First-principles data

BiSb3Se6, 2D sheet / HSE06@PBE / VBM depth below vacuum 5.6 eV
Mn2Au5O6 (P-31m) / DFT-r2SCAN / maximum atom-resolved spin moment 3.800 Bohr magnetons
hexagonal ReB2 (P63/mmc, No. 194) / PET-OMat-S (machine-learned potential) / wavenumber of the lowest-lying optical phonon at the Brillouin zone centre (negative if imaginary) 150.6 1/cm
Ge2As2Te5 (P-3m1) / DFT-PBE / direction-averaged hole mass mh (harmonic mean) 0.068 m₀
InGaAsBi (Pmm2, No. 25) / PET-MAD-S 1.6 (machine-learned potential) / atomic volume 30 Å³ per atom
Sn5STe4 (I4/mmm, No. 139) / PET-MAD-S 1.6 (machine-learned potential) / modulus of rigidity (Hill average) 20.06 GPa / E_VRH 51.49 GPa / stiffness matrix element C11 67.82 GPa / stiffness matrix element C12 43.22 GPa / stiffness matrix element C13 7.68 GPa / stiffness matrix element C33 103.5 GPa
NaLi3C2O6 (C2/m, No. 12) / HSE06@PBE / calculated minimum direct energy gap 5.755 eV
HfGeSi2O8 (Pmmm, No. 47), under uniaxial strain of +3.6% in the [100] direction / PET-OMAD-S (machine-learned potential) / atomic volume 10 Å³ per atom
antifluorite Na2O, +4.5% shear, axes [001] and [110] / DFT-PBEsol / me* 0.32 m₀
LaLuAl2O6 (Fm-3m, No. 225) / DFT-PBEsol / volumetric mass density 7.497 g/cm3 / avg. NN distance rNN 2.013 Å / unit-cell parameter a 7.435 Å / average nearest-neighbor distance at the 12-coordinate Lu site 2.629 Å
CdBr2, sheet / DFT-PBEsol (remark: doubtful) / direction-averaged hole mass mh (harmonic mean) 1.380 m₀
Ti2SSe3, 2D sheet / DFT (LDA) / work function φ 5.6 eV